DFT results

oxygen vacancy in TiN(111)/a-HfO2/TiN(111) stack with oxygen content raised by 5.2 atoms per nm², N = 8.6×10¹³ cm⁻², 1.3 Å from the electrode's outermost plane at interface 1, site with 1 Hf and 3 Ti bonds; r2SCAN (remark: one site in one model; the defect moves or rebonds away from this site; not checked against measurements); E_form (E_F = electrode Fermi level, μ referenced to molecular O2): 5.74 eV; oxygen scavenging energy of this site, with the O ending as an interstitial in the electrode interior (negative = favorable): 6.84 eV; oxygen scavenging energy of this site, with the O filling an existing N vacancy of the electrode (negative = favorable): 0.85 eV; energy cost of taking O from this site to the nearer interface (negative = energy gain): 0.00 eV